DFT results

G0W0 from r2SCAN run on Li4Si3(BF4)4F12 in R3 finished: calculated difference between the direct and fundamental G0W0 band gaps without excitonic effects = 0.00 eV
r2SCAN meta-GGA run on IrSrO4 in P21/c finished: formation energy = -1.65 eV/atom
r2SCAN meta-GGA run on NbGd2O5 in Pnma (remark: the magnetic order is undecided) finished: maximum magnetic moment on an individual atom = 6.88 μ_B, spontaneous magnetization = 0.00 T, FM stabilisation energy against the most favourable competing order = -3 meV per magnetic atom
r2SCAN meta-GGA run on Li2In3Bi3 in R3m finished: ρ = 6.40 g/cm^3, energy above the convex hull of competing phases = 18 meV/atom, cohesive energy per atom = 2.39 eV/atom, electronic DOS g(E_F) = 0.05 per eV per atom
r2SCAN meta-GGA run on MnSi2 in P4/mmm finished: ρ = 4.81 g/cm^3, energy above the convex hull of competing phases = 44 meV/atom, cohesive energy per atom = 4.38 eV/atom, electronic DOS g(E_F) = 0.35 per eV per atom [experiment: MnSi2 (tetragonal): density 5.24 g/cm³]
r2SCAN+rVV10 run on HgFr4Sb2 in R-3m finished: G-modulus = 4 GPa, Young's modulus (Y) = 12 GPa
r2SCAN meta-GGA run on BaFe12O19 in P63mc finished: ρ = 5.34 g/cm^3, energy above the convex hull of competing phases = 6 meV/atom, cohesive energy per atom = 5.29 eV/atom [experiment: BaFe12O19 (magnetoplumbite (M-type), P63/mmc): density 5.33 g/cm³ (298 K)]
r2SCAN meta-GGA run on Sc2SnGe in C2/m finished: formation energy = -0.76 eV/atom
r2SCAN+rVV10 run on MgCdTeSe in R3m finished: G-modulus = 15 GPa, Young's modulus (Y) = 40 GPa
r2SCAN meta-GGA run on MgTi2Au in P21 finished: ρ = 7.43 g/cm^3, energy above the convex hull of competing phases = 70 meV/atom, cohesive energy per atom = 3.96 eV/atom, electronic DOS g(E_F) = 0.67 per eV per atom
r2SCANh run on HfBaSe3 in Pnma finished: average volume per atom = 27.9 Å3/atom
r2SCAN meta-GGA run on Be3Pd2Fe in P4/mmm finished: calculated band gap = 0.00 eV